Compound & Symmetry & Case & Theory & Remark & Result \\
\hline
4H-silicon carbide & - & complex formed by an O dopant on a C site and a Sc dopant on a Si site, in its lowest form at each charge & DD-r²SCAN & not checked against measurements & relaxation volume ΔV_rel of the 0 charge state 9.9 Å³; slope of the defect formation energy versus biaxial strain in the (001) plane (tensile positive) for charge state 0 -306 meV/%; rate of change of the formation energy with uniaxial-stress tensile strain along [100], q = 0, lowest value over orientations -188 meV/%; strain sensitivity of the defect formation energy under [100] uniaxial tensile stress, signed maximum over orientations (q = 0) -66 meV/% \\
tetragonal hafnium silicate (HfSiO4) & I41/amd & complex formed by a Si-on-Hf antisite defect and a vacancy on the O sublattice, in its lowest form at each charge & r²SCAN & not checked against measurements & relaxation volume ΔV_rel of the +2 charge state, Fermi energy at the valence band edge -10.5 Å³; relaxation volume for q = +2, E_F at the CBM -2.6 Å³; linear strain dependence of the formation energy under in-plane biaxial tension on (001), defect charge +2, Fermi level pinned at the valence band edge 388 meV/%; dE_f/dε for uniaxial stress ∥ [100] (ε > 0 in tension, q = +2, E_F = E_VBM, min. over orientations) 70 meV/%; max ∂E_form/∂ε for [100] uniaxial stress, tension positive, maximum taken over orientations, charge state q = +2, ε_F = VBM 298 meV/% \\
α-quartz GeO2 & P3121 & interstitial vanadium (V, which isn't a vacancy), in the lowest form on its migration path & DD-r²SCAN & a rival form or path lies close; not checked against measurements & relaxation volume ΔV_rel of the +2 charge state, Fermi energy at the valence band edge 11.9 Å³; relaxation volume for q = +2, E_F at the CBM 27.1 Å³ \\
monoclinic zirconia & P21/c & complex formed by a La dopant on a Zr site and a vacancy on the O sublattice, in its lowest form at each charge & HSE06 & not checked against measurements & relaxation volume ΔV_rel of the 0 charge state 7.8 Å³ \\